| formula | symmetry | functional | elastic constant C33 [GPa] | elastic constant C44 [GPa] | isotropic Poisson ratio (VRH) | isotropic aggregate VP [km/s] | transverse sound velocity vt of the polycrystalline aggregate [km/s] | Debye temperature (elastic) [K] |
|---|---|---|---|---|---|---|---|---|
| tetragonal Ru5Si4Ti | P4/mmm | PBEsol | 471.0 | 76.47 | 0.320 | 6.859 | 3.528 | 504.5 |
| tetragonal Al4Ga2LaPd | P4/mmm | PBEsol | 160.7 | 62.30 | 0.263 | 5.513 | 3.128 | 391.1 |